rock-salt ZrN (Fm-3m, #225), C_N–V_N complex, in the lowest-energy configuration along its migration path by r2SCAN (remark: a rival form or path lies close; not checked against measurements) → lowest principal value of the elastic dipole (positive if it expands the crystal) 3.8 eV, middle principal value of the elastic dipole (positive if it expands the crystal) 3.8 eV, highest principal value of the elastic dipole (positive if it expands the crystal) 3.9 eV
Rh₄Al₁₃ (C2/m, #12) by RPBE//rev-vdW-DF2 → energy of formation -0.60 eV per atom
gas-phase dissociative ionization e⁻ + BiPh → Bi⁺ + Ph + 2 e⁻ by ωB97M-V//ωB97X-D3(BJ) (remark: not checked against measurements; an atom's spin-orbit lowering may be too small) → thermochemical threshold energy at 0 K 9.54 eV
amorphous HfO2 with 6.7 OH per nm², reaction O-H* + Ru(PhEt)(Et-chd) → O-Ru(PhEt)(Et-chd·H)* (Ru(PhEt)(Et-chd) = (1-ethyl-1,4-cyclohexadiene)(ethylbenzene)ruthenium), 1.19 nm² cell by r2SCAN+rVV10 (remark: not checked against measurements; a structure isn't fully relaxed; one patch of a glass that a learned potential made) → reaction energy (from the separated reactants to the adsorbed products) -1.00 eV
amorphous InGaZnO₄ quenched at 270 K/ps, Zn atom (bonded to 5 O; to 4 O without the defect; 2.39 Å from the defect) at interstitial H (charge +1; as a hydroxyl; nearest metals Zn at 2.3 Å, Zn at 2.4 Å, Ga at 2.5 Å, Ga at 2.8 Å and In at 3.2 Å) by r2SCAN (remark: not checked against measurements; a learned potential made the glass; without the cell's charged background, about 0.2 eV higher per unit of positive charge; with the core hole its sign may differ) → initial-state Zn 1s binding-energy shift (relative to its element's mean in the defect-free film) -0.06 eV, initial-state Zn 1s binding-energy shift (relative to the same atom without the defect) 0.22 eV
(110) surface of molybdenum with a 2×1 superstructure of oxygen in threefold hollows at half-monolayer coverage, surface Mo atom (bonded to O and 10 Mo, and to F of the adsorbate; 1.1 Å below the adsorbate-free surface's top heavy atom) beside intact adsorbed HF, adsorbed at a surface density of 0.89 × 10¹⁴ per cm² by r2SCAN on r2SCAN+rVV10 geometries (remark: at best metastable, as a reacted form is lower) → Bader charge of Mo (ground state) 0.41 e, Bader charge of Mo (with the core hole, counting its charge) -0.01 e
neutral Si atom interacting with a neutral P atom in vacuum, CM-frame energies, classical scattering off the repulsive wall of the lowest electronic state found by scalar-relativistic ωB97M-V (remark: not checked against measurements) → momentum-transfer cross section (at 100 eV) 2.88 Å², momentum-transfer cross section (at 300 eV) 1.52 Å², momentum-transfer cross section (at 1000 eV) 0.702 Å², momentum-transfer cross section (at 3000 eV) 0.282 Å²
gaseous RhF5I by PW6B95-D3(BJ)//ωB97X-D3(BJ) (remark: spin-contaminated; a ground state's spin is unsure) → energy of the quartet relative to the doublet -0.7 kJ/mol
the first transition state in the aqueous cleavage of the Si-Si bond of SiH-Si at a corner of a ten-atom cage cut from silicon and capped with H, as on a (111) face (a cluster model of silicon) by water, 3 further explicit waters, in pure water, associative path; at this point: Si-O forms and 2 H transfers by ωB97M-V/SMD//B3LYP-D4 → Si-Si Wiberg bond order (bond to the leaving group) 0.96, intrinsic atomic orbital charge on the central Si 0.41 e, intrinsic atomic orbital charge on the leaving Si 0.19 e, Si-O Wiberg bond order (forming bond) 0.38
Si–O bond cleavage in SiF₃-OSi(OH)₃ (SiO₂ cluster model) by HF with acetic acid in aqueous solution, 3 additional explicit water molecules, 1 M preassociated etchant, associative pathway by LC-ωPBE-D3(BJ)/SMD//B3LYP-D4 (remark: this method missed its lab check) → Gibbs energy of the reactant complex relative to the separated reactants (25 °C) 13.9 kJ/mol, Gibbs energy of the first transition state relative to the separated reactants (Si-F forms and H transfer, 25 °C) 28.3 kJ/mol, Gibbs energy of the first intermediate relative to the separated reactants (adduct, 25 °C) -3.4 kJ/mol, Gibbs energy of the second transition state relative to the separated reactants (Si-O forms, 25 °C) 18.4 kJ/mol, Gibbs energy of the second intermediate relative to the separated reactants (adduct, 25 °C) -1.6 kJ/mol, Gibbs energy of the third transition state relative to the separated reactants (H transfer, 25 °C) 4.9 kJ/mol
clean Ru(0001), reaction Hf(MeCp)2Me(OMe) → Hf(MeCp)2(OMe)* + Me* (Hf(MeCp)2Me(OMe) = methoxo(methyl)bis(methylcyclopentadienyl)hafnium) at a full inhibitor layer of butanethiol (bound by BuSH → C4H9S* + ½ H2; 5.7 per nm²), less one molecule per cell,, 1.57 nm² periodic slab, gas held at 10 Pa by transition-state theory on rev-vdW-DF2//r2SCAN+rVV10 (remark: not checked against measurements; from a constrained structure, not a true saddle; with estimated vibrations) → log10 of the rate constant of the reaction from the adsorbed state in s⁻¹ (250 °C) -14.9
layered hexagonal Al₀.₇₅Sc₀.₂₅N alloyed with Ga (8.33% of the cation sublattice), flat layers imposed, εxx = εyy = -1% referred to the wurtzite phase's (0001) plane, one SQS realization, Al₃₂Sc₁₂Ga₄N₄₈ by r2SCAN+rVV10 → volume per cation site 20.13 Å³, c/a ratio 1.430, mean in-plane stress (positive if tensile) -34.7 GPa
bixbyite In₂O₃, Cuᵢ, in the lowest-energy configuration along its migration path by PBEsol (remark: a rival form or path lies close; the supercell may bias an open shell's anisotropy; not checked against measurements) → lowest principal value of the elastic dipole (positive if it expands the crystal) (charge +2, Fermi level at the valence band top) 3.6 eV, middle principal value of the elastic dipole (positive if it expands the crystal) (charge +2, Fermi level at the valence band top) 9.9 eV, highest principal value of the elastic dipole (positive if it expands the crystal) (charge +2, Fermi level at the valence band top) 12.8 eV
the gas-phase reaction AlMe2F → AlMeF + Me by CCSD(T)//PBE0-D3(BJ) (remark: not checked against measurements) → bond dissociation enthalpy at 298 K 347.1 kJ/mol
dissociative electron capture by SbS yielding Sb⁻ + S in the gas phase by B2GP-PLYP-D3(BJ)//ωB97X-D3(BJ) (remark: not checked against measurements) → thermochemical threshold energy at 0 K 2.62 eV
AlN(0001) slab in which three of every four top aluminum atoms carry NH₂ and the fourth carries NH₃, reaction N-H* + Mo(C6H6)2 → N-Mo(C6H6)(C6H6·H)*, 1.00 nm² periodic slab, gas held at 10 Pa by transition-state theory on r2SCAN+rVV10 (remark: this method missed its lab check on sticking probabilities; a lower path may exist; an upper limit; the polar slab has an unscreened field; with estimated vibrations) → log10 of the prefactor of the reaction from the adsorbed state in s⁻¹ (250 °C) 12.0, log10 of the rate constant of the reaction from the adsorbed state in s⁻¹ (250 °C) -22.1
corundum-type Ga₂O₃, Ge_Ga, in the q = +1 charge state by r2SCAN → on-site force constant of Ge (softest direction) 24.4 eV/Å², on-site force constant of Ge (intermediate direction) 28.3 eV/Å², on-site force constant of Ge (stiffest direction) 28.3 eV/Å²
CH₂C(O)CHC(CH₂)O_ad → CH₂CCHC(CH₂)O_ad + O_ad on the (010) facet of ScSi terminated by both Sc and Si (axis lengths c < a < b) by harmonic transition-state theory on RPBE//rev-vdW-DF2 (remark: the program warned about an electronic state) → log10 of the backward rate constant in s⁻¹ (300 °C, per site at unit coverages) -3.2
neutral Al atom interacting with a neutral V atom in vacuum, lowest-lying state found, measured from the free-atom dissociation limit by scalar-relativistic ωB97M-V (remark: not checked against measurements) → interaction energy (1.6 Å apart) 5.241 eV, interaction energy (1.8 Å apart) 1.920 eV, interaction energy (2 Å apart) 0.032 eV, interaction energy (2.2 Å apart) -0.826 eV
gaseous GeCl3(NCO), name: trichloro(isocyanato)germane by ωB97M-V without VV10//ωB97X-D3(BJ) → dipole moment 0.68 D
organosilicate glass (SiCOH) with CH2 as a quarter of its bridges (modelled as Si32C16O48H32), one Xe atom, at one cell's bottleneck, in a ring of 11 Si, 3 C and 8 O atoms, centred 1.23 Å from the nearest atom of the undisturbed glass, closest contact Xe to H 2.44 Å by r2SCAN+rVV10 (remark: not checked against measurements; the glass is a bond-switching model) → barrier to permeation (highest point of the easiest path through the glass, relative to the free gas) 2.38 eV, barrier to diffusion (highest point of the easiest path through the glass, relative to the lowest site) 2.78 eV, zero-point correction to the barrier to permeation 0.01 eV
free-standing 1T-HfS₂ monolayer with Si at the Hf site by r2SCAN+rVV10 + SOC (remark: one charge is never the lowest in HSE06 (negative U); such values missed their lab check) → transition level above valence band (+2/+1) -0.04 eV, transition level below conduction band (+2/+1) 1.61 eV, transition level relative to the vacuum level (+2/+1) -6.68 eV, transition level above valence band (+1/0) -0.51 eV, transition level below conduction band (+1/0) 2.07 eV, transition level relative to the vacuum level (+1/0) -7.15 eV
SiCl4 adsorbed on hydroxylated MgO(111), with 13.1 bridging OH per nm², molecular adsorption, coverage 1.09 nm⁻² by r2SCAN+rVV10 (remark: not checked against measurements; a bond of the surface opens) → adsorption energy (negative if bound) -0.67 eV
clean W(110), reaction Mo(CO)6 → Mo(CO)5* + CO* at a full inhibitor layer of benzotriazole (bound by benzotriazole → C6H5N3*; 2.0 per nm²), supercell area of 1.48 nm² by optB88-vdW//r2SCAN+rVV10 (remark: not checked against measurements; from a constrained structure, not a true saddle) → transition-state energy (relative to the separated reactants) -0.93 eV, shift of the transition-state energy by the inhibitor (inhibited less uninhibited surface, each at its best site) 3.57 eV
isolated slab with 6 metal-atom layers built from bulk ferroelectric Pca21 Hf₀.₅Zr₀.₅O₂ in the (100) orientation, [001] polar axis, Hf and Zr on alternating atomic planes, NH₃ adsorbed on both surfaces at 2 per 26 Å² each by r2SCAN+rVV10 (remark: not checked against measurements) → spacing between cation layers 1 and 2 (counted from the polarization's positive face) 2.687 Å, spacing between cation layers 2 and 3 (counted from the polarization's positive face) 2.645 Å, spacing between cation layers 3 and 4 (counted from the polarization's positive face) 2.634 Å, spacing between cation layers 4 and 5 (counted from the polarization's positive face) 2.635 Å, spacing between cation layers 5 and 6 (counted from the polarization's positive face) 2.640 Å
initially bare Ag(100), after adsorbing 3.0 Cl per nm², 1.33 nm² cell by rev-vdW-DF2//r2SCAN+rVV10 (remark: r2SCAN+rVV10 missed its lab check on level shifts) → work function 5.38 eV, change in work function from the unmodified surface 0.85 eV
(2×1) reconstruction of clean Si(001), band of the rock of SiH2 bonded to C and Ge (mixed with the rock of CH3 bonded to Si; one mode per cell) at the reacting site after the step SiH3CH3(g) → SiH2CH3* + H* (at neighbouring atoms of two dimers in one row (bare Ge and bare Ge)), simulation cell of 2.4 nm² by rev-vdW-DF2 (remark: the product may have lower forms) → harmonic wavenumber 431 cm-1
tetragonal (P42/nmc) Hf0.5Zr0.5O2 with Al on 12.5% of the cation sites, Ti on 6.25% of the cation sites and compensating vacancies on 3.12% of the O sites, stress-free, one quasi-random Hf13Zr13Al4Ti2O62 cell by r2SCAN+rVV10 (remark: the tetragonal cell is distorted, and is tetragonal only on average) → density 7.432 g/cm³, effective polar phonon frequency 245 cm-1
dissociative attachment of a free electron to HCS (gas phase, products CH⁻ and S) by ωB97M-V//ωB97X-D3(BJ) (remark: not checked against measurements) → thermochemical threshold energy at 0 K 4.80 eV
amorphous GaF3, reaction GaCl2* + F* + SiCl4(g) → GaCl3* + SiFCl3(g) at a top Ga atom (originally bonded to 5 F), 1.39 nm² cell by RPBE//r2SCAN+rVV10 (remark: not checked against measurements; a state may be metastable; one site of one small amorphous model) → reaction energy of the ligand's uptake -0.16 eV
gas-phase dissociation HfCl2(OEt) → HfCl2 + OEt by PBE0-D3(BJ)//ωB97X-D3(BJ) (remark: not checked against measurements; a structure keeps a stray imaginary mode) → bond dissociation energy at 0 K 5.17 eV
adsorbate-free W(110) against non-crystalline Si₃N₄ with 4.3 NH₂ and 4.3 NH per square nanometre, initial uptake of tetrakis(dimethylamido)hafnium after the inhibitor benzaldehyde (100 Pa; a layer with a one-molecule gap in each cell wherever it stays), precursor pressure of 10 Pa by transition-state theory on rev-vdW-DF2//r2SCAN+rVV10 (no better than guessing on published processes) (remark: this method missed its lab check on sticking probabilities; first steps on ideal surfaces, not a film's selectivity; one patch of a glass that a learned potential made; the slab has a lower form; this approach missed its lab check on selectivity; uptake on W(110) may be too high) → log10 of the uptake rate on W(110) over that on Si3N4 (150 °C) 3.5, log10 of the uptake rate on W(110) over that on Si3N4 (250 °C) 4.9, log10 of the uptake rate on W(110) over that on Si3N4 (350 °C) 5.5